DFT results

Within DFT-PBEsol, a (100) slab of ZrTiO4 (zirconium titanate) (space group C2/m, No. 12) (10.3 Å film) (remark: doubtful: it includes the strain energy of another functional's geometry) is found to have a surface energy γ of 1.28 J m-2. Within r2SCAN+rVV10, a (10-10) slab of CoPd (space group R-3m, No. 166) (3.9 Å film) (remark: doubtful: it includes the strain energy of another functional's geometry) is found to have a surface energy γ of 2.04 J m-2. A (100) slab of CoNi2 (space group C2/m, No. 12) (12.0 Å film) was studied in DFT-PBEsol, where its surface energy γ equals 2.50 J m-2. Within DFT-PBEsol, a (001) slab of fcc ruthenium (3.8 Å film) is found to have a surface energy γ of 3.36 J m-2. Within PET-MAD-S 1.6 (machine-learned potential), a (110) slab of tetragonal silver indium selenide (8.6 Å film) is found to have a surface energy γ of 0.34 J m-2. The (110) surface of CoNiSi (space group F-43m) (7.6 Å film) was studied in DFT-PBEsol (remark: doubtful: it includes the strain energy of another functional's geometry), where its surface energy γ equals 1.96 J m-2. Within PBEsol+D3(BJ), a (110) slab of c-boron phosphide (9.6 Å film) is found to have a surface energy γ of 2.67 J m-2. Within DFT (LDA), a (110) slab of bcc strontium (6.6 Å film) (remark: doubtful: it includes the strain energy of another functional's geometry) is found to have a surface energy γ of 0.41 J m-2. Within PET-MAD-S 1.6+D3(BJ) (machine-learned potential), a (11-20) slab of hexagonal cadmium selenide (8.6 Å film) is found to have a surface energy γ of 0.43 J m-2. A (010) slab of Al4PAsSb2 (space group Cm, No. 8) (4.1 Å film) was studied in DFT-PBEsol, where its surface energy γ equals 0.55 J m-2. Within DFT-PBEsol, a (110) slab of TiCo2Al2 (space group I4mm, No. 107) (6.0 Å film) is found to have a surface energy γ of 2.16 J m-2. A (11-20) slab of Ga2S3 (gallium(III) sulfide) (space group R-3c, No. 167) (6.2 Å film) was studied in PET-MAD-S 1.6+D3(BJ) (machine-learned potential), where its surface energy γ equals 0.52 J m-2. A (010) slab of GeSi2N4 (space group P21/m, No. 11) (5.9 Å film) was studied in optB88-vdW (remark: doubtful: it includes the strain energy of another functional's geometry), where its surface energy γ equals 2.61 J m-2. The (001) surface of rock-salt ZrC (space group Fm-3m) (7.1 Å film) was studied in RPBE (remark: doubtful: it includes the strain energy of another functional's geometry), where its surface energy γ equals 1.42 J m-2. In experiments on ZrC (Fm-3m), the mean surface energy is 0.9 J/m². The (10-10) surface of Cd6S3TeSe2 (space group P31m) (19.5 Å film) was studied in CHGNet 0.3.0 (machine-learned potential), where its surface energy γ equals 0.15 J m-2. Within SevenNet-l3i5 (machine-learned potential), a (001) slab of MoAl12 (space group Im-3, No. 204) (11.3 Å film) is found to have a surface energy γ of 0.99 J m-2. A (100) slab of Li2CaGeO4 (lithium calcium germanate) (space group I-42m, No. 121) (7.7 Å film) was studied in MACE-MPA-0 (machine-learned potential), where its surface energy γ equals 1.03 J m-2. Within MACE-MPA-0 (machine-learned potential), a (11-20) slab of In3As2Sb (space group P3m1, No. 156) (4.4 Å film) is found to have a surface energy γ of 0.35 J m-2. The (11-20) surface of wurtzite GaSb (space group P63mc) (6.5 Å film) was studied in PBEsol+D3 (remark: doubtful: it includes the strain energy of another functional's geometry), where its surface energy γ equals 0.68 J m-2. A (111) slab of NiTi2 (space group Fm-3m, No. 225) (10.1 Å film) was studied in DFT-PBE, where its surface energy γ equals 1.41 J m-2. The (110) surface of zinc-blende AlAs (space group F-43m) (4.1 Å film) was studied in LAK (remark: doubtful: it includes the strain energy of another functional's geometry), where its surface energy γ equals 0.70 J m-2. Within LAK, a (001) slab of Na3SbS4 (sodium thioantimonate) (space group I-43m, No. 217) (17.8 Å film) (remark: doubtful: it includes the strain energy of another functional's geometry) is found to have a surface energy γ of 0.30 J m-2. Within r2SCAN+SOC, a (010) slab of Si6C3SnGe2 (space group Cm, No. 8) (10.8 Å film) (remark: doubtful: it includes the strain energy of another functional's geometry) is found to have a surface energy γ of 1.39 J m-2. The (0001) surface of alpha-Ga2O3 (space group R-3c) (4.5 Å film) was studied in PET-MAD-S 1.6 (machine-learned potential), where its surface energy γ equals 1.27 J m-2. Within DFT-PBE, the (010) surface of monoclinic HfO2 (space group P21/c) (10.3 Å film) (remark: doubtful: it includes the strain energy of another functional's geometry) is found to have a surface energy γ of 2.62 J m-2. Within DFT-r2SCAN, the (100) surface of TiCoNiSi6 (space group I4mm) (7.2 Å film) (remark: doubtful: it includes the strain energy of another functional's geometry) is found to have a surface energy γ of 1.54 J m-2. Within PET-OMAD-S (machine-learned potential), a (001) slab of Pt2Mo-type VNi2 (15.0 Å film) is found to have a surface energy γ of 2.76 J m-2. A (010) slab of Ca2PbO4 (calcium plumbate) (space group Pbam, No. 55) (14.6 Å film) was studied in DFT-PBEsol, where its surface energy γ equals 1.11 J m-2. The (010) surface of δ-CsPbI3 (space group Pnma) (7.1 Å film) was studied in revPBE (remark: doubtful: it includes the strain energy of another functional's geometry), where its surface energy γ equals 0.09 J m-2. Within PET-OMat-S (machine-learned potential), a (11-20) slab of Hg2PBr (space group R3m, No. 160) (8.6 Å film) is found to have a surface energy γ of 0.02 J m-2. Within revPBE+D3, the (11-20) surface of MgCdS2 (space group P3m1) (4.1 Å film) (remark: doubtful: it includes the strain energy of another functional's geometry) is found to have a surface energy γ of 0.64 J m-2. Within PET-MAD-S 1.6 (machine-learned potential), a (11-20) slab of Ta6C2N (space group P312, No. 149) (10.8 Å film) is found to have a surface energy γ of 3.71 J m-2.